Calculated properties

L10 PtFe (space group P4/mmm)
functional: PBEsol
lowest zone-center optical phonon frequency (negative if imaginary): 167.2 cm^-1

Cu3Au-type ZrIr$_{3}$, +1% biaxial (001) strain at constant perpendicular cell length
functional: PBE
remark: doubtful: differences from other cells or methods may come from unequal k-meshes, smearings or other settings; without LO-TO splitting
top zone-centre optical mode: 191 cm^-1